Simulation summary

* orthorhombic Al2In2SbTe3 in Imm2: r2SCAN electronic DOS in a window of about ±0.2 eV centered on the Fermi energy 0.327 states/eV per atom
* Nb2O5 in Pmma, +2% biaxial strain in the (001) plane: TASK mh* (harmonic average over directions) 1.818 m0
* Rb2Al2BiAsH2 in Pm: HSE06 shortest Al nearest-neighbour distance 1.656 Å, distance from Al to its farthest first-shell neighbor 1.660 Å
* Ta2WMoN4 in P3m1: TPSS (remark: doubtful: it includes the strain energy of another functional's geometry) formation energy -0.72 eV atom⁻¹
* tetragonal FeCo5Ga2 intermetallic in I4/mmm: rev-vdW-DF2 electronic DOS in a window of about ±0.2 eV centered on the Fermi energy 0.954 states/eV per atom, spin polarization near the Fermi level -58.64 %, maximum site-projected spin moment 2.668 Bohr magnetons
* tetragonal cesium indium chloride (Cs2InCl5) in P4/mmm: vdW-DF2 theoretical minimum direct band gap 2.258 eV
* monoclinic Zn2Sn2As3P in C2: PBEsol formation energy -0.16 eV atom⁻¹
* cubic zinc nickel sulfide (ZnNi3S4) in P-43m: r2SCAN formation energy -0.32 eV atom⁻¹
* cubic TaRuFeIn intermetallic in F-43m, in the TaRuFeAl lattice: N12 K0 343 GPa
* tetragonal iron indium nitride (Fe7InN2) in P4/mmm: SOGGA magnetic moment per atom 1.21 μB per atom
* trigonal Cd2Be2SeTe3 in P3m1: r2SCAN theoretical minimum direct band gap 1.186 eV
* tetragonal Ge3C2 in I-4m2: r2SCAN+rVV10 theoretical bandgap 0.00 eV
* monoclinic osmium tetraoxide in C2/c, at p = 1.5 GPa: ωB97X theoretical bandgap 9.48 eV
* monoclinic Ru2MoAl7Co intermetallic in Cm: vdW-DF2 volume per atom 14.9 Å³/atom
* trigonal CsSnSbBr6 in P312: PBEsol K0 10 GPa
* CrCo in Pm-3m: PBEsol (remark: doubtful) electronic DOS in a window of about ±0.4 eV centered on the Fermi energy 0.980 states/eV per atom, spin polarization near the Fermi level 55.18 %, Hill shear modulus 116.4 GPa, Hill-averaged Young's modulus 301.2 GPa, maximum site-projected spin moment 1.622 Bohr magnetons, νH 0.293
* BaPt2B2 in I4/mmm: LDA formation energy -0.40 eV atom⁻¹
* tetragonal HfPd2In intermetallic in P4/mmm: MS-B86bl volume per atom 18.0 Å³/atom
* tetragonal strontium technetium oxide (Sr2TcO4) in I4/mmm: MACE-MPA-0 (machine-learned potential) formation energy -2.42 eV atom⁻¹
* monoclinic yttrium zinc tin oxide (Y2ZnSnO6) in C2/m, at p = 5 GPa: r2SCAN strong-absorption edge at α = 10 × 10⁴ cm⁻¹ 5.237 eV, reflectance (589 nm) 12.09 %, refractive index at a wavelength of 589 nm 2.066, k at 589 nm 0.000, refractive index at a wavelength of 193 nm 2.774, k at 193 nm 0.783
* C15H30InN3O3S3 in P-1: r2SCAN+D4 (remark: doubtful) me* 5.89 m0
* trigonal barium strontium tin oxide (Ba3SrSn2O6) in P-3m1: EV93 mh* (harmonic average over directions) 0.918 m0
* Ba2BiSbO6 in R-3: PBEsol mh* (harmonic average over directions) 0.853 m0
* cubic BaSrCrSnO6 in F-43m: SCAN electronic DOS in a window of about ±0.2 eV centered on the Fermi energy 0.485 states/eV per atom, spin polarization near the Fermi level 100 %, maximum site-projected spin moment 2.007 Bohr magnetons
* orthorhombic BeMn4Se3Te2 in Imm2: r2SCAN (remark: not the ground state) volume per atom 26.4 Å³/atom
* C24H20ClNO2Se2 in P-1: rVV10 (remark: doubtful) me* 6.59 m0
* KBe2BO3H2 in R32: SCAN (remark: doubtful: it includes the strain energy of another functional's geometry) formation energy -1.93 eV atom⁻¹
* Ru2NiAl3 in P4/mmm: optPBE-vdW formation energy -0.68 eV atom⁻¹
* trigonal zirconium cobalt antimonide (ZrCo2Sb2) in P-3m1, at p = 3 GPa: PBEsol electronic DOS in a window of about ±0.2 eV centered on the Fermi energy 0.758 states/eV per atom
* tetragonal hafnium zirconium titanium oxide (Hf2ZrTiO8) in P-42m, ε_biax = +1% in the (001) plane: PBEsol low-frequency dielectric constant 31.4
* tetragonal Rb2Al2PbSn intermetallic in P4mm, under +4.5% shear between [110] and [001]: vdW-DF2 theoretical bandgap 0.00 eV
* ZrTaSn2Se8 in P2/m: PET-OMat-S (machine-learned potential) (remark: doubtful: it includes the strain energy of another functional's geometry) formation energy -0.66 eV atom⁻¹